LAK ΔSCF on r²SCAN geometries run on amorphous Ga-Zn oxide (Ga:Zn = 2:1), Ga atom (with a share of the trapped electrons; neighbours O at 1.94, 1.97, 1.97 and 2.09 Å; nearest metal Ga at 2.41 Å; 2.52 Å from the defect) at interstitial H (charge -1; as a hydroxyl; nearest metals Ga at 2.5 Å, Ga at 2.5 Å, Zn at 2.9 Å, Ga at 3.0 Å and Ga at 3.2 Å) (remark: not checked against measurements; a learned potential made the glass; metals trap two of the electrons, and in HSE06 such forms are almost never as stable as charge +1; includes a lasting rearrangement of the glass; without the cell's charged background, about 0.2 eV higher per unit of positive charge) finished: Ga 2p core-level shift (CLS) from the mean Ga binding energy in the pristine film = -0.41 eV
LAK ΔSCF on r²SCAN geometries run on amorphous Ga2O3, Ga atom (neighbours O at 1.81, 1.85, 1.88 and 1.89 Å; nearest metal Ga at 3.00 Å; 2.45 Å from the defect) at an O vacancy (charge +2; the missing O was bonded to 2 Ga; nearest metals Ga at 2.4 Å, Ga at 2.7 Å, Ga at 3.0 Å, Ga at 3.3 Å and Ga at 3.5 Å) (remark: not checked against measurements; a learned potential made the glass; without the cell's charged background, about 0.2 eV higher per unit of positive charge) finished: Ga 2p core-level shift (CLS) from the mean Ga binding energy in the pristine film = 0.79 eV
HSE06 ΔSCF on r²SCAN geometries run on amorphous In-Ga-Zn-O (In:Ga:Zn = 1:3:2), Ga atom (neighbours O at 1.81, 1.84, 1.84 and 1.88 Å; nearest metal Zn at 3.08 Å), pristine, quenched model 7 (remark: not checked against measurements; a learned potential made the glass) finished: Ga 2p core-level shift (CLS) from the mean Ga binding energy in the pristine film = 0.09 eV
HSE06 ΔSCF on r²SCAN geometries run on non-crystalline InGaZnO4, Ga atom (neighbours O at 1.82, 1.82, 1.87 and 1.89 Å; nearest metal Ga at 2.93 Å; 2.61 Å from the defect) at interstitial H (charge +1; as a hydroxyl; nearest metals Ga at 2.4 Å, Zn at 2.6 Å, Ga at 2.6 Å, Ga at 3.1 Å and Zn at 3.1 Å) (remark: not checked against measurements; a learned potential made the glass; without the cell's charged background, about 0.2 eV higher per unit of positive charge) finished: Ga 2p core-level shift (CLS) from the mean Ga binding energy in the pristine film = 0.51 eV
HSE06 ΔSCF on r²SCAN geometries run on amorphous Ga-Zn mixed oxide with a molar Ga-to-Zn ratio of 1:5, Ga atom (neighbours O at 1.77, 1.78 and 1.79 Å; nearest metal Zn at 3.07 Å; 2.04 Å from the defect) at an O vacancy (charge +2; the missing O was bonded to 1 Ga and 2 Zn; nearest metals Zn at 2.0 Å, Ga at 2.0 Å, Zn at 2.5 Å, Zn at 3.2 Å and Ga at 3.2 Å) (remark: not checked against measurements; a learned potential made the glass; without the cell's charged background, about 0.2 eV higher per unit of positive charge) finished: Ga 2p core-level shift (CLS) from the mean Ga binding energy in the pristine film = 1.39 eV
r²SCAN ΔSCF run on amorphous Ga-Zn oxide (Ga:Zn = 5:1), Ga atom (neighbours O at 1.83, 1.85, 1.88 and 2.03 Å; nearest metal Ga at 3.01 Å; 2.77 Å from the defect) at an O vacancy (charge +2; the missing O was bonded to 3 Ga and 1 Zn; nearest metals Ga at 2.1 Å, Ga at 2.3 Å, Ga at 2.8 Å, Zn at 2.9 Å and Ga at 3.1 Å) (remark: not checked against measurements; a learned potential made the glass; includes a lasting rearrangement of the glass; without the cell's charged background, about 0.2 eV higher per unit of positive charge) finished: Ga 2p core-level shift (CLS) from the mean Ga binding energy in the pristine film = 0.89 eV
r²SCAN ΔSCF run on amorphous In-Ga oxide (In:Ga = 1:1), Ga atom (with a share of the trapped electrons; neighbours O at 1.92, 1.99, 2.06 and 2.16 Å; nearest metal Ga at 2.56 Å; 1.7 Å from the defect) at an O vacancy (charge 0; the missing O was bonded to 1 In and 2 Ga; nearest metals Ga at 1.7 Å, Ga at 1.7 Å, In at 2.5 Å, In at 2.9 Å and Ga at 3.2 Å) (remark: not checked against measurements; a learned potential made the glass) finished: Ga 2p core-level shift (CLS) from the mean Ga binding energy in the pristine film = -0.39 eV
r²SCAN ΔSCF run on wurtzite GaN (space group P63mc), P on N's site next to interstitial N, charge +1, atom: Ga with 3 N at 1.87 to 2.26 Å, 1 P at 2.11 Å and 2 Ga at 2.59 to 2.62 Å, part of the defect (remark: such values missed their lab check, which had only other elements) finished: Ga 2p core-level shift relative to the perfect crystal = 0.70 eV, initial-state contribution to the Ga 2p core-level shift relative to the perfect crystal = 1.11 eV, screening contribution to the Ga 2p binding-energy shift with respect to the pristine crystal = -0.41 eV